Calculated properties

Formula  Symmetry  Case  Theory  Remark  Relaxed W_sep (total for the two surfaces) [J/m^2]
Co (cobalt metal)  P6_3/mmc, #194  (0001) cleavage with Ga replacing Co atoms at the fracture plane, 1 Ga per 4 primitive in-plane unit cells (planar density 4.78 × 10¹⁴ cm⁻²), electrically neutral cell, fracture plane between layers initially 1.98 Å apart  r²SCAN+rVV10 on rescaled PBEsol geometries  not checked against measurements  4.33
Cu  Fm-3m  cleavage through a sheet of Se on Cu sites in the (111) plane, 4.52 Se per nm² or 1 per 4 primitive cells of the plane, neutral cell, cut between atomic planes 2.06 Å apart  PBEsol on rescaled r²SCAN geometries  not checked against measurements  2.07